Computed values

With hybrid DFT (HSE06), we obtain for interstitial H in amorphous In-Ga-Zn oxide (In:Ga:Zn = 3:1:2) (168-atom sample no. 3) (remark: a learned potential made the glass; not checked against measurements; the RPA puts such levels lower in energy; the trap may ionise in a larger cell) a trap depth below EC of the (+1/-1) level, with the energetically preferred site taken for each charge of -0.77 eV.
Calculations on the cyclo-CH₂CH₂CH₂CH₂CHCH adsorption structure on Mo(321) with detailed balance with unit sticking on optB88-vdW//rev-vdW-DF2 (remark: the same calculation in rev-vdW-DF2 missed its lab check on binding energies) yield a log10 of the thermal desorption rate constant k_des in s⁻¹ at 200 °C of -2.0, a log10 of the thermal desorption rate constant k_des in s⁻¹ at 300 °C of 1.4 and a log10 of the thermal desorption rate constant k_des in s⁻¹ at 400 °C of 3.7.
With HSE06 on r²SCAN+rVV10 geometries, we obtain for planar-constrained hexagonal h-AlN with 12.5% of the cations replaced by Ca and 12.5% by Hf (stress-free, Al₃₆Ca₆Hf₆N₄₈ SQS supercell, one configuration) (remark: not checked against measurements) a ΔEv relative to wurtzite (anion alignment) of 0.42 eV and a CBM relative to wurtzite CBM (aligned at the anions) of 0.12 eV.
With DFT-PBEsol, we obtain for tetragonal P42/nmc HfO₂ with Gd substituting 6.25% of the cation sites and charge-compensating vacancies on 1.56% of the O sites (εxx = εyy = 0% referred to the polar phase's (001) plane, this phase's own lowest-energy orientation, one SQS realization, Hf₃₀Gd₂O₆₃) (remark: not checked against measurements; the tetragonal cell is distorted, and is tetragonal only on average) an ε∞ (mean) of 5.06.
With scalar-relativistic ωB97M-V, we obtain for an isolated pair of neutral Be and Br atoms (lowest electronic state found, relative to the separate atoms) (remark: not checked against measurements) a pair interaction energy at an interatomic distance of 0.1 Å of 9751.3 eV, a pair interaction energy at an interatomic distance of 0.125 Å of 6757.1 eV, a pair interaction energy at an interatomic distance of 0.15 Å of 4884.3 eV, a pair interaction energy at an interatomic distance of 0.2 Å of 2789.7 eV, a pair interaction energy at an interatomic distance of 0.25 Å of 1756.6 eV and a pair interaction energy at an interatomic distance of 0.3 Å of 1195.8 eV.
With LAK on r²SCAN geometries, we obtain for a Ga atom (neighbours O at 1.80, 1.82, 1.85 and 1.92 Å; nearest metal Ga at 2.93 Å; 2.25 Å from the defect) at an O vacancy holding one H (charge 0; as H on metal; the missing O was bonded to 3 Ga; nearest metals Ga at 1.1 Å, Ga at 1.8 Å, Ga at 3.0 Å, Ga at 3.5 Å and Ga at 3.7 Å) in amorphous Ga2O3 (remark: a learned potential made the glass; this form is never the stable one in HSE06) a local s spin magnetization inside the PAW sphere of -0.001 electrons, an atomic p spin population (PAW sphere) of -0.001 electrons and a d-projected spin population within the atomic PAW sphere of 0.002 electrons.
Calculations on slip by 1/2[1-10] on (111) in CoSi2 (Fm-3m) (between atomic planes 1.49 Å apart, under 2% compressive biaxial strain in the plane) with DFT (r2SCAN) (remark: not checked against measurements) yield an unstable stacking fault energy γ_usf with relaxation only normal to the slip plane of 2251 mJ/m², a fractional slip displacement at the energy maximum, relaxed only along the plane normal of 0.5 and a τ_max (relaxed only along the normal) of 18.62 GPa.
With ωB97M-V//ωB97X-D3(BJ), we obtain for the gas-phase dissociative electron attachment e⁻ + Co(CO)2(NO)(NCMe) → Co(CO)2(NO)⁻ + MeCN (NCMe: acetonitrile) (remark: not checked against measurements; spin-contaminated) a thermochemical onset at 0 K of -0.68 eV.
Calculations on GaN with 16.7% cation-site Yb doping in the layered-hexagonal (h-BN-type) phase, layers held planar (stress-free, Ga₄₀Yb₈N₄₈ SQS supercell, one configuration) with DFT (LDA) (remark: not checked against measurements) yield a total energy relative to the wurtzite structure of 340.8 meV per formula unit.
Calculations on the gas-phase reaction TeMe(NEtMe) → TeMe + NEtMe with ωB97M(2)//PBE0-D3(BJ) (remark: not checked against measurements; spin-orbit coupling is treated only roughly) yield a bond strength as the dissociation enthalpy at T = 298 K of 177.5 kJ/mol.
With DFT-PBEsol, we obtain for the band of the N-H stretch of NH bonded to Hf and Si (one mode per cell) at the reacting site after the step N-H* + Hf(NEtMe)4 → N-Hf(NEtMe)3* + HNEtMe on α-cristobalite SiO2(101) with 4.9 NH2 per nm² (1.6 nm² cell) (remark: such values missed their lab check in r2SCAN+rVV10; one of several forms of this termination; the product may have lower forms) a harm. freq. of 3385 1/cm.
With rev-vdW-DF2//r²SCAN+rVV10, we obtain for GaMe3 adsorbed on Si(111), with one Cl on each top Si atom (adsorbed as the whole molecule, 0.87 per square nanometre) (remark: not checked against measurements) an adsorption energy E_ads (negative = exothermic) of -0.34 eV.
With ωB97M(2)//PBE0-D3(BJ), we obtain for the gas-phase reaction HfCl3(NH2) → HfCl2(NH2) + Cl (remark: not checked against measurements) a bond strength as the dissociation enthalpy at T = 298 K of 506.0 kJ/mol.
With PBE0-D3(BJ)/SMD//B3LYP-D4, we obtain for the aqueous reaction SiF3(NH2) + H2O → NH3 + SiF3(OH) (undissociated molecules at 1 mol/L in pure water, no explicit solvent) (remark: checked against only a few measurements) a Gibbs free energy change for the reaction at 25 °C of -29.2 kJ/mol.
Calculations on an O atom (bonded to 3 Al at 1.78 to 1.88 Å; 5.2 Å into the amorphous Al2O3 from the electrode's outer plane) in a stack of W(110)/amorphous Al₂O₃/W(110) stack with r²SCAN ΔSCF (remark: atoms' shifts narrowly missed their lab check; one small model of the interface; the stack has a lower, rebuilt form; the shift's zero is unsure by a few tenths of an eV) yield an O 1s core-level shift with respect to the mean binding energy in a-Al₂O₃ 3–5.5 Å from the metal of 0.63 eV.
Calculations on ScFeB4 (Pbam) (r2SCAN structure, axes c < a < b) with hybrid DFT (HSE06) yield a ρ₀λ product along a (constant mean free path approximation) of 71.2 ×10⁻¹⁶ Ω m², a b-axis ρ₀λ figure of merit in the constant-mean-free-path approximation of 61.7 ×10⁻¹⁶ Ω m², a product of bulk resistivity and electron mean free path for current along c, with constant mean free path of 108 ×10⁻¹⁶ Ω m² and a resistivity-mean free path product ρλ in the constant-λ approximation (from the orientationally averaged conductivity) of 75.9 ×10⁻¹⁶ Ω m².
Calculations on a C atom (in C7H9; bonded to H and 2 C, and to Ru of the surface; C-C 1.46 Å, C-surface Ru 2.15 Å) of the adsorbed product of the step Ru(EtCp)2 → Ru(EtCp)* + EtCp* on Ru(0001)-(2×2) with 0.25 ML of O in hcp sites (adsorbate coverage of 0.99 per nm²) with r²SCAN+rVV10 (remark: the product may have lower forms) yield a bond length d(C-H) of 1.08 Å and a height above the topmost non-hydrogen atom of the adsorbate-free surface of 1.1 Å.
Calculations on the gas-phase silylation reaction SiF₄ + Si₂H₆ → SiH₃SiF₃ + SiH₃F with transition-state theory with Eckart tunneling on PW6B95-D3(BJ)//ωB97X-D3(BJ) (remark: not checked against measurements) yield a log₁₀ of the second-order rate constant (cm³ molecule⁻¹ s⁻¹) in the infinite-pressure limit at 100 °C of -45.0, a log₁₀ of the second-order rate constant (cm³ molecule⁻¹ s⁻¹) in the infinite-pressure limit at 200 °C of -38.4, a log₁₀ of the second-order rate constant (cm³ molecule⁻¹ s⁻¹) in the infinite-pressure limit at 300 °C of -34.1 and a log₁₀ of the second-order rate constant (cm³ molecule⁻¹ s⁻¹) in the infinite-pressure limit at 400 °C of -31.0.
With RPBE, we obtain for N1 Ti1 (remark: not checked against measurements) a ρ₀λ product (constant mean free path approximation) of 6.13 ×10⁻¹⁶ Ω m².
With ωB97M-V//r²SCAN+rVV10, we obtain for SiF₄ adsorbed on bare rutile-phase TiO₂(110) (adsorbed as the whole molecule, 0.87 per square nanometre) (remark: not checked against measurements; depends on the slab's thickness; at best metastable, as a reacted form is lower in r2SCAN+rVV10) an adsorption energy E_ads (negative = exothermic) of -0.69 eV.
Calculations on the reaction Ru(PhEt)(Et-chd·H)* + H2 → RuH(PhEt)* + Et-chd·H2 on Cu2O(100) with 5.6 bridging OH per nm² (a model of copper's native oxide), carrying the product of O-H* + Ru(PhEt)(Et-chd) → O-Ru(PhEt)(Et-chd·H)* (surface cell area 1.43 nm²) with r²SCAN+rVV10 (remark: not checked against measurements; the gaseous product is hardly bound there; the path was followed in a higher electronic state) yield a ΔE, separated reactants → adsorbed products of -0.05 eV.
With RPBE ΔSCF on r²SCAN+rVV10 geometries, we obtain for a C atom (bonded to 3 H and N; one of 3 alike) of intact adsorbed AlH3(NMe3) on bare RuAl(110) (coverage 1.00 per nm²) (remark: not checked against measurements; partly dissociated, with a bond stretched by over 18%; the hole is probably overscreened in this small cell; a charge-transfer final state, so the main line may lie higher) a core-level C 1s binding-energy shift (relative to C bonded to 3 H and N in gaseous AlH3(NMe3), after adding the adsorbate-free surface's work function) of -0.71 eV.
With HISS, we obtain for amorphous indium gallium oxide (3:1 In:Ga) with one O replaced by Cl (mean over sites, Fermi level at the conduction band minimum, against ½Cl₂ and ½O₂) (remark: a learned potential made the glass; not checked against measurements; the sites that gave a value needn't be typical; some sites trap no further electrons; some of its traps are shallow in r2SCAN, and may ionise in a larger cell) an energy required to form the defect in charge state -1 of 3.65 eV.
With ωB97M(2)//PBE0-D3(BJ), we obtain for the gas-phase reaction TaO(OiPr)3 → Ta(O)H(OiPr)2 + Me2CO (remark: not checked against measurements; the saddle lies below the separated products) a one-step activation enthalpy at 298 K of 182.0 kJ/mol.